First-principles data

Formula & Symmetry & Theory & Result \\
\hline
LiTaTe3O12 & P1 & DFT-r2SCAN & formation enthalpy -1.5 eV atom⁻¹ \\
LiLaBi2 & P4/nmm & r2SCAN+rVV10 & ρλ along the worst axis 157 ×10⁻¹⁶ Ω m² \\
Ca$_{2}$AuGa$_{3}$Al$_{4}$ & P$\bar{4}$m2 & DFT-r2SCAN & ε$_{2}$^inter(0.5 eV) 38; ε$_{2}$^inter(0.75 eV) 24; ε$_{2}$^inter(1 eV) 25; ε$_{2}$^inter(1.25 eV) 18; ε$_{2}$^inter(1.5 eV) 25; ε$_{2}$^inter(2 eV) 25 \\
Fr$_{2}$Tl$_{3}$Sb & C2/c & DFT-r2SCAN & formation enthalpy -0.3 eV atom⁻¹ \\
Cu$_{2}$ZnSi & R$\bar{3}$m & DFT-r2SCAN & real part of the dielectric constant at a wavelength of 633 nm -24; imaginary part of the dielectric function at 633 nm 30 \\
Ca3MgTe4 & Cmmm & r2SCAN+rVV10 shifted to the HSE06 gap & theoretical absorption onset energy minus bandgap 0.65 eV; energy at which direct absorption first reaches 10 per micrometre 3.69 eV; α at 589 nm (direct transitions only) 0.00 per μm; maximum theoretical PV efficiency for a 0.5-micrometer-thick absorber (direct absorption only) 5.4 % \\
Ba3La2PuTe6 & C2/m & r2SCAN+rVV10 & Ba-5d N(E$_{F}$) per eV per Ba atom 0.48; La-5d N(E$_{F}$) per eV per La atom 1.04; La-4f N(E$_{F}$) per eV per La atom 0.15; Pu-6d N(E$_{F}$) per eV per Pu atom 0.44; Pu-5f N(E$_{F}$) per eV per Pu atom 1.35; Te-5s N(E$_{F}$) per eV per Te atom 0.002 \\
WFe$_{2}$Be & Fm$\bar{3}$m & DFT-r2SCAN & mean net atomic charge of W from Bader analysis -0.04 e; mean net atomic charge of Fe from Bader analysis -0.61 e; mean net atomic charge of Be from Bader analysis 1.26 e \\
Sc$_{2}$RuZn & Fm$\bar{3}$m & DFT-r2SCAN & color coordinate L* 75; a* (CIELAB colour) -7; CIELAB b* 1; chroma C* 7 \\
CoRuSb$_{6}$ & C2/m & DFT-r2SCAN & bare plasma frequency ω$_{pl}$ 1.89 eV; Fermi-surface rms average of v$_{F}$ 2.31 ×10⁵ m/s; figure of merit ρ$_{0λ}$ 36.8 ×10⁻¹⁶ Ω m²; minimum plasma frequency 1.72 eV; maximum Drude plasma frequency 2.08 eV; best-axis ρλ 32.3 ×10⁻¹⁶ Ω m² \\
Zr$_{2}$FeGe$_{2}$ & P4/mbm & DFT-r2SCAN & R(450 nm) 41 %; R(550 nm) 45 %; R(633 nm) 47 %; R(650 nm) 48 % \\
La$_{2}$Ti$_{4}$O$_{11}$ & C2/c & DFT-r2SCAN & elastic modulus c$_{11}$ 158 GPa; elastic modulus c$_{12}$ 110 GPa; elastic modulus c$_{13}$ 113 GPa; elastic modulus c$_{22}$ 278 GPa; elastic modulus c$_{23}$ 106 GPa; elastic modulus c$_{33}$ 240 GPa \\